## orthorhombic In₂PdCa (Cmcm)
HSE03 results
calculated VBM–CBM gap: 0.00 eV

## Ru4Al3Ge3 (Cmmm)
r2SCAN-L results
near-Fermi-level density of states (DOS, window half-width ≈ 0.4 eV): 0.559 states/eV per atom